Simulation summary

- ZrTi3Si2Ge2 in Pmmm: PBEsol volume 15.8 Å³/atom
- cubic TiCo2Bi in Fm-3m: PET-OMat-S (machine-learned potential) (remark: doubtful: the cell is unstable against strain in DFT) elastic constant C11 109.2 GPa, elastic constant C12 131.0 GPa, elastic constant C44 23.07 GPa